Calculated properties

Formula  Symmetry  Case  Functional  Margin for making hydrogen at pH 7 by HSE06 [eV]  Margin for making oxygen at pH 7 by HSE06 [eV]  Limiting margin for splitting neutral water by HSE06 [eV]
KSb (potassium antimonide)  No. 19  (1 0 1) face, against: water  band alignment (HSE06, as a correction to r²SCAN+rVV10)  2.38  -2.43  -2.43